DFT results

PBEsol run on Pb₅Mg₂Se₂Te₅ (R3m), under biaxial strain of +0.5% in the (0001) plane finished: elastic strain energy = 0.305 meV atom⁻¹, mean in-plane stress σ∥ (positive = tensile) = 0.338 GPa